At the PW6B95-D3(BJ)//ωB97X-D3(BJ) level, the gas-phase formation of In(OOH)F2 and HF from InF3 and H2O2 by protonolysis shows a ΔH_rxn at 298 K of 22.9 kJ mol⁻¹.

According to ωB97M-V//ωB97X-D3(BJ), the oxidative addition reaction IrH(CO)3 + CH4 → IrH2(CH3)(CO)3 in the gas phase (remark: this method missed its lab check on transition metals' reaction enthalpies) has a ΔH_rxn at 298 K of -1.8 kJ mol⁻¹, a ΔrG(100 °C, 1 bar) of 51.2 kJ mol⁻¹, a ΔrG(200 °C, 1 bar) of 65.8 kJ mol⁻¹, a ΔrG(300 °C, 1 bar) of 80.2 kJ mol⁻¹ and a ΔrG(400 °C, 1 bar) of 94.5 kJ mol⁻¹.

At the PBE0-D3(BJ)//ωB97X-D3(BJ) level, the gas-phase reaction Mo((CH3)3CN)2(N(CH3)2)2 + SiH3OH → Mo((CH3)3CN)2(N(CH3)2)(OSiH3) + HN(CH3)2 (second reactant: a molecular model of a lone silanol, in its smallest model; surface modeled: silica) (remark: not checked against measurements) shows a ΔH_rxn at 298 K of -42.7 kJ mol⁻¹.

According to ωB97M-V//ωB97X-D3(BJ), the gas-phase abstraction (η6-ethylbenzene)(η4-1,3-butadiene)ruthenium + O → Ru(cyclo[C(CH2CH2)CHCHCHCHCH])(CH2CHCHCH2) + OH (PhEt: ethylbenzene) (remark: this method missed its lab check on transition metals' reaction enthalpies) has a ΔH_rxn at 298 K of -7.7 kJ mol⁻¹, a ΔrG(100 °C, 1 bar) of -18.2 kJ mol⁻¹, a ΔrG(200 °C, 1 bar) of -21.6 kJ mol⁻¹, a ΔrG(300 °C, 1 bar) of -25.2 kJ mol⁻¹ and a ΔrG(400 °C, 1 bar) of -29.0 kJ mol⁻¹.

According to PBE0-D3(BJ)//ωB97X-D3(BJ), the gas-phase protolysis RuF5 + HI → RuF4I + HF (remark: the same calculation in ωB97M-V missed its lab check on transition metals' reaction enthalpies) has a ΔH_rxn at 298 K of -119.7 kJ mol⁻¹.

According to ωB97M-V//ωB97X-D3(BJ), the gas-phase formation of BCl2PH2 and HCl from BCl3 and PH3 by protonolysis has a ΔH_rxn at 298 K of 61.5 kJ mol⁻¹, a ΔrG(100 °C, 1 bar) of 58.4 kJ mol⁻¹, a ΔrG(200 °C, 1 bar) of 57.3 kJ mol⁻¹, a ΔrG(300 °C, 1 bar) of 56.0 kJ mol⁻¹ and a ΔrG(400 °C, 1 bar) of 54.6 kJ mol⁻¹.

According to ωB97M-V//ωB97X-D3(BJ), the gas-phase ligand-exchange reaction BBr3 + SiH2Cl2 → BHBr2 + SiHBrCl2 (remark: not checked against measurements) has a ΔH_rxn at 298 K of -26.2 kJ mol⁻¹, a ΔrG(100 °C, 1 bar) of -31.7 kJ mol⁻¹, a ΔrG(200 °C, 1 bar) of -33.2 kJ mol⁻¹, a ΔrG(300 °C, 1 bar) of -34.6 kJ mol⁻¹ and a ΔrG(400 °C, 1 bar) of -36.1 kJ mol⁻¹.

At the ωB97M-V//ωB97X-D3(BJ) level, SnCl4 + (CH3)2NNH2 → Sn(CH3N(CH3)NH)Cl3 + HCl (protonolysis, gas phase) shows a ΔH_rxn at 298 K of 57.2 kJ mol⁻¹, a ΔrG(100 °C, 1 bar) of 61.5 kJ mol⁻¹, a ΔrG(200 °C, 1 bar) of 63.2 kJ mol⁻¹, a ΔrG(300 °C, 1 bar) of 64.9 kJ mol⁻¹ and a ΔrG(400 °C, 1 bar) of 66.4 kJ mol⁻¹.

At the PBE0-D3(BJ)//ωB97X-D3(BJ) level, the gas-phase ligand-exchange reaction SnCl4 + GeH4 → SnHCl3 + GeH3Cl (remark: not checked against measurements) shows a ΔH_rxn at 298 K of 2.5 kJ mol⁻¹.

According to ωB97M-V//ωB97X-D3(BJ), the gas-phase abstraction SiCl4 + GeH3 → SiCl3 + GeH3Cl has a ΔH_rxn at 298 K of 56.2 kJ mol⁻¹, a ΔrG(100 °C, 1 bar) of 47.7 kJ mol⁻¹, a ΔrG(200 °C, 1 bar) of 45.5 kJ mol⁻¹, a ΔrG(300 °C, 1 bar) of 43.4 kJ mol⁻¹ and a ΔrG(400 °C, 1 bar) of 41.3 kJ mol⁻¹.

According to PBE0-D3(BJ)//ωB97X-D3(BJ), the gas-phase ligand exchange between Pt(acac)2 and SiH2Cl2 yielding PtH(acac) and SiHCl2OC(CH3)(CHC(CH3)(O)) (acac: acetylacetonate) (remark: not checked against measurements) has a ΔH_rxn at 298 K of 91.1 kJ mol⁻¹.

According to PW6B95-D3(BJ)//ωB97X-D3(BJ), the gas-phase ligand exchange Ni(C2H5)Cl + Zn(C2H5)2 → Ni(C2H5)2 + Zn(C2H5)Cl (remark: not checked against measurements) has a ΔH_rxn at 298 K of -39.2 kJ mol⁻¹.